* Co₇Zr₄Ge₆ in Im-3m: r2SCAN V/N 14.1 Å3/atom